| compound | space group | case | functional | result |
|---|---|---|---|---|
| Ti3Ni13 | No. 187 | vanadium incorporated on the Ti sublattice (site 1 of 2), x_V = 11.1% | DFT (PBEsol) | unit-cell edge length a 4.997 Å; unit cell dimension c 8.147 Å; mean dopant–neighbour distance over the 12 closest atoms 2.480 Å; volume change per atom -0.456 % |
| Ta2WMo2Si3 | No. 15 | Ti incorporated on the Ta sublattice, sublattice concentration 1/8 | r2SCAN meta-GGA | unit-cell edge length a 10.98 Å; b-axis lattice constant 9.674 Å; unit cell dimension c 5.021 Å; mean dopant–neighbour distance over the 15 closest atoms 2.908 Å; volume change per atom -0.268 % |
| B-Ta2O5 | C2/c | Ga substituting for Ta, 8.33% Ga | HSE06 hybrid DFT | unit-cell edge length a 12.79 Å; b-axis lattice constant 4.885 Å; unit cell dimension c 5.544 Å; mean dopant–neighbour distance over the 6 closest atoms 1.990 Å; volume change per atom 0.266 % |
| WPd3Cu2 | No. 123 | - | r2SCAN meta-GGA | unit-cell edge length a 2.776 Å; unit cell dimension c 10.78 Å; mass per unit volume 12.60 g/cm3; average nearest-neighbor distance 2.637 Å; minimum distance between any two atoms 2.594 Å |
| Sc2AsSe | No. 123 | - | r2SCAN meta-GGA | unit-cell edge length a 3.865 Å; unit cell dimension c 5.458 Å |
| monoclinic wolframite ScNbO4 | - | Hf incorporated on the Sc sublattice, sublattice concentration 1/4 | r2SCAN meta-GGA | unit-cell edge length a 4.841 Å; b-axis lattice constant 5.691 Å; unit cell dimension c 5.106 Å; mean dopant–neighbour distance over the 6 closest atoms 2.093 Å; volume change per atom 0.710 % |
| LaNi2In | No. 194 | Sr incorporated on the La sublattice, sublattice concentration 1/8 | r2SCAN meta-GGA | unit-cell edge length a 4.441 Å; unit cell dimension c 9.497 Å; mean dopant–neighbour distance over the 2 closest atoms 2.944 Å; volume change per atom 0.908 % |
| ScPdAuCu | I-4m2 | Ni substituting for Pd, 1 in 8 | r2SCAN meta-GGA | unit-cell edge length a 3.957 Å; unit cell dimension c 7.972 Å; mean dopant–neighbour distance over the 12 closest atoms 2.770 Å; volume change per atom -0.804 % |
| Cu4ZnAl3 | No. 51 | - | r2SCAN meta-GGA | unit-cell edge length a 8.406 Å; b-axis lattice constant 5.586 Å; unit cell dimension c 4.369 Å |
| TaSiC2 | P-4m2 | Nb substituting for Ta, 1 in 8 | r2SCAN meta-GGA | unit-cell edge length a 3.231 Å; unit cell dimension c 9.368 Å; mean dopant–neighbour distance over the 4 closest atoms 2.084 Å; volume change per atom 0.055 % |
| TaReSi | No. 157 | - | r2SCAN meta-GGA | unit-cell edge length a 6.836 Å; unit cell dimension c 3.276 Å |
| Ge2Si | No. 20 | Al incorporated on the Ge sublattice (site 2 of 3), sublattice concentration 1/32 | r2SCAN meta-GGA | unit-cell edge length a 8.303 Å; b-axis lattice constant 8.315 Å; unit cell dimension c 6.944 Å; mean dopant–neighbour distance over the 4 closest atoms 2.473 Å; volume change per atom 0.156 % |
| Mg5Sc4 | No. 139 | - | r2SCAN meta-GGA | unit-cell edge length a 9.426 Å; unit cell dimension c 4.764 Å |
| Sn2SSe | R3m | Ga substituting for Sn (next to 3 S), 1 in 14 | rVV10 | unit-cell edge length a 4.059 Å; unit cell dimension c 23.66 Å; mean dopant–neighbour distance over the 3 closest atoms 2.860 Å; volume change per atom -1.489 % |
| Fe2Ir9Ni | No. 123 | - | DFT (PBEsol) | unit-cell edge length a 3.745 Å; unit cell dimension c 11.27 Å |
| ordered In0.375Ga0.25Al0.375P | No. 6 | - | r2SCAN meta-GGA | unit-cell edge length a 6.885 Å; b-axis lattice constant 3.981 Å; unit cell dimension c 13.24 Å |
| Ca2Ni3GaSi4 | P-4m2 | Hf substituting for Ca, 1 in 8 | r2SCAN meta-GGA | unit-cell edge length a 3.926 Å; unit cell dimension c 9.903 Å; mean dopant–neighbour distance over the 16 closest atoms 3.039 Å; volume change per atom -1.596 % |
| Ba2YHfO6 | Fm-3m | V substituting for Hf, 1 in 4 | r2SCAN meta-GGA | unit-cell edge length a 8.519 Å; mean dopant–neighbour distance over the 6 closest atoms 1.906 Å; volume change per atom -2.564 % |
| shandite Ni3Pb2S2 | - | Ga incorporated on the Ni sublattice, sublattice concentration 1/12 | r2SCAN meta-GGA | unit-cell edge length a 5.681 Å; unit cell dimension c 13.70 Å; mean dopant–neighbour distance over the 2 closest atoms 2.361 Å; volume change per atom 2.255 % |
| Cu4Zn4Al | No. 139 | - | r2SCAN meta-GGA | unit-cell edge length a 7.790 Å; unit cell dimension c 3.801 Å; mass per unit volume 7.814 g/cm3; average nearest-neighbor distance 2.575 Å; minimum distance between any two atoms 2.572 Å |
| Hf6NiTe2 | No. 157 | - | r2SCAN meta-GGA | unit-cell edge length a 7.606 Å; unit cell dimension c 3.665 Å |
| ordered InSbSe0.5Te2.5 | No. 8 | - | r²SCAN+D3(BJ) | unit-cell edge length a 7.316 Å; b-axis lattice constant 4.224 Å; unit cell dimension c 20.27 Å |
| In2Al3N5 | R3m | Pb substituting for In (site 2 of 2), 1 in 6 | DFT (PBEsol) | unit-cell edge length a 3.263 Å; unit cell dimension c 40.88 Å; mean dopant–neighbour distance over the 4 closest atoms 2.216 Å; volume change per atom 1.419 % |
| In5Al2P4Sb3 | Cm | - | r2SCAN meta-GGA | unit-cell edge length a 7.423 Å; b-axis lattice constant 4.286 Å; unit cell dimension c 24.75 Å |
| Heusler FeCo2Ge | Fm-3m | Ag substituting for Fe, 1 in 8 | r2SCAN meta-GGA | unit-cell edge length a 5.714 Å; mean dopant–neighbour distance over the 8 closest atoms 2.581 Å; volume change per atom 0.566 % |
| CdSb2Se4 | No. 12 | Hf incorporated on the Sb sublattice, sublattice concentration 1/12 | r²SCAN+D3(BJ) | unit-cell edge length a 13.39 Å; b-axis lattice constant 4.070 Å; unit cell dimension c 7.202 Å; mean dopant–neighbour distance over the 6 closest atoms 2.712 Å; volume change per atom -2.849 % |
| Be2H3BO5 | No. 1 | - | r²SCAN+D3(BJ) | unit-cell edge length a 4.412 Å; b-axis lattice constant 4.426 Å; unit cell dimension c 5.246 Å |
| La2Rh3GaSi4 | No. 115 | - | r2SCAN meta-GGA | unit-cell edge length a 4.219 Å; unit cell dimension c 10.06 Å |
| Au2CuZn4 | No. 166 | - | r2SCAN meta-GGA | unit-cell edge length a 4.302 Å; unit cell dimension c 20.65 Å; mass per unit volume 10.82 g/cm3; average nearest-neighbor distance 2.586 Å; minimum distance between any two atoms 2.576 Å |
| ordered PdTe0.5Se1.5 | No. 7 | - | DFT (PBEsol) | unit-cell edge length a 6.255 Å; b-axis lattice constant 6.239 Å; unit cell dimension c 6.277 Å |
| BaMgLa2O5 | Immm | - | HSE06 hybrid DFT | unit-cell edge length a 3.879 Å; b-axis lattice constant 6.036 Å; unit cell dimension c 11.88 Å; mass per unit volume 6.202 g/cm3; average nearest-neighbor distance 2.291 Å; mean nearest-neighbour (NN) distance of lanthanum for a coordination number of 7 2.479 Å |
| Ti4MoCu3 | P4/mmm | Nb substituting for Mo, 1 in 4 | r2SCAN meta-GGA | unit-cell edge length a 3.142 Å; unit cell dimension c 12.04 Å; mean dopant–neighbour distance over the 8 closest atoms 2.724 Å; volume change per atom 0.639 % |